According to r²SCAN+rVV10, wurtzite ZnO with Mg on 66.7% of the cation sites ((0001) film at +1% biaxial strain, one quasi-random Mg32Zn16O48 cell, uniform polarization reversal through the layered hexagonal structure) has a transition-state volume per cation of 20.83 Å³, a c/a ratio at the transition state of 1.351 and a calculated band gap E$_{g}$ (at the transition state) of 3.00 eV.
At the r²SCAN+rVV10 level, tetragonal (P42/nmc) ZrO2 with Y on 12.5% of the cation sites and Mo on 6.25% of the cation sites (stress-free, one quasi-random Zr26Y4Mo2O64 cell) shows a volume/cation of 34.19 Å³.
At the r²SCAN+rVV10 level, Pbcn-phase HfO$_{2}$ with Al substituting 6.25% of the cations, compensated by O vacancies at 1.56% of O sites (epitaxial constraint: polar phase (001), biaxial strain -1%, orientation of lowest energy for this phase, 1 SQS, Hf$_{30}$Al$_{2}$O$_{63}$) shows a volume/cation of 35.82 Å³ and a σ$_{∥}$ (mean in-plane stress, tensile positive) of 1.8 GPa.
At the r²SCAN+rVV10 level, ZrO$_{2}$:Ge (Pca2₁, Ge on 3.12% of cation sites) (all stresses relaxed to zero, one SQS model Zr$_{31}$GeO$_{64}$, homogeneous (not domain-wall) switching with polar and spacer layers swapped) shows a transition-state volume per cation of 33.92 Å³ and a calculated band gap E$_{g}$ (at the transition state) of 4.61 eV.
According to r²SCAN+rVV10, Hf$_{0.5}$Zr$_{0.5}$O$_{2}$ (polar orthorhombic Pca2₁) doped with Mg on 3.12% of the cation sublattice and charge-balanced by vacancies on 1.56% of O sites (epitaxial constraint: polar phase (001), biaxial strain -2%, orientation of lowest energy for this phase, 1 SQS, Zr$_{16}$Hf$_{15}$MgO$_{63}$) has a volume/cation of 33.38 Å³ and a σ$_{∥}$ (mean in-plane stress, tensile positive) of -1.4 GPa.
At the r²SCAN+rVV10 level, ZrO$_{2}$:(Y,Nb) in the polar Pca2₁ phase, on 3.12% and 3.12% of cation sites respectively (stress-free, single Zr$_{30}$YNbO$_{64}$ special quasirandom structure, collective polarization reversal through the nonpolar tetragonal intermediate) shows a transition-state volume per cation of 34.08 Å³ and a calculated band gap E$_{g}$ (at the transition state) of 3.76 eV.
According to r²SCAN+rVV10, Ti-doped monoclinic HfO$_{2}$ (P21/c) with 6.25% of cation sites substituted (epitaxial constraint: polar phase (111), biaxial strain +1%, orientation of lowest energy for this phase, 1 SQS, Hf$_{30}$Ti$_{2}$O$_{64}$) (remark: the monoclinic phase is strongly distorted) has a volume/cation of 34.99 Å³ and a σ$_{∥}$ (mean in-plane stress, tensile positive) of 4.7 GPa.
At the r²SCAN+rVV10 level, layered hexagonal (held flat) Al0.75Sc0.25N with Zn on 12.5% of the cation sites and compensating vacancies on 4.17% of the N sites (stress-free, one quasi-random Al30Sc12Zn6N46 cell) shows a volume/cation of 21.72 Å³ and a lattice constant ratio (c/a) of 1.254.
At the r²SCAN+rVV10 level, titanium-doped ZrO$_{2}$, antipolar orthorhombic phase (Pbca), dopant concentration 6.25% of cation sites (epitaxial constraint: polar phase (111), biaxial strain 0%, orientation of lowest energy for this phase, 1 SQS, Zr$_{30}$Ti$_{2}$O$_{64}$) shows a volume/cation of 33.42 Å³ and a σ$_{∥}$ (mean in-plane stress, tensile positive) of 1.5 GPa.
At the r²SCAN+rVV10 level, ZrO$_{2}$:Mg (3.12 cat%) in the monoclinic P21/c phase with compensating V_O on 1.56% of sites (epitaxial constraint: polar phase (111), biaxial strain +3%, orientation of lowest energy for this phase, 1 SQS, Zr$_{31}$MgO$_{63}$) shows a volume/cation of 34.37 Å³ and a σ$_{∥}$ (mean in-plane stress, tensile positive) of 0.5 GPa.
According to r²SCAN+rVV10, tetragonal Hf$_{0.5}$Zr$_{0.5}$O$_{2}$:Y,Ta (P42/nmc, 3.12% Y and 3.12% Ta relative to all cations) (fully relaxed, single Hf$_{15}$Zr$_{15}$YTaO$_{64}$ SQS) has a volume/cation of 33.38 Å³.
According to r²SCAN+rVV10, wurtzite GaN with Zn on 33.3% of the cation sites and Ta on 16.7% of the cation sites (stress-free, one quasi-random Ga24Zn16Ta8N48 cell, uniform polarization reversal through the layered hexagonal structure) has a transition-state volume per cation of 23.15 Å³, a c/a ratio at the transition state of 1.384 and a calculated band gap E$_{g}$ (at the transition state) of 1.92 eV.
According to r²SCAN+rVV10, ZrO$_{2}$ (polar orthorhombic Pca2₁) doped with Cr on 6.25% of the cation sublattice and charge-balanced by vacancies on 1.56% of O sites (all stresses relaxed to zero, one SQS model Zr$_{30}$Cr$_{2}$O$_{63}$, homogeneous (not domain-wall) switching with polar and spacer layers swapped) has a transition-state volume per cation of 33.72 Å³ and a calculated band gap E$_{g}$ (at the transition state) of 1.85 eV.
At the r²SCAN+rVV10 level, ZrO$_{2}$:(Y,Ta) in the polar Pca2₁ phase, on 3.12% and 3.12% of cation sites respectively (fully relaxed, single Zr$_{30}$YTaO$_{64}$ SQS) shows a volume/cation of 33.96 Å³ and a mean polar displacement of the anions from their fluorite sites of 0.286 Å.
At the r²SCAN+rVV10 level, HfO$_{2}$ (polar orthorhombic Pca2₁) doped with Ca on 3.12% of the cation sublattice and charge-balanced by vacancies on 1.56% of O sites (epitaxial constraint: polar phase (001), biaxial strain +3%, orientation of lowest energy for this phase, 1 SQS, Hf$_{31}$CaO$_{63}$) shows a volume/cation of 34.42 Å³ and a σ$_{∥}$ (mean in-plane stress, tensile positive) of 8.6 GPa.
According to r²SCAN+rVV10, Pbcn-phase HfO$_{2}$ with Sn substituting 18.8% of the cations (fully relaxed, single Hf$_{26}$Sn$_{6}$O$_{64}$ SQS) has a volume/cation of 36.24 Å³.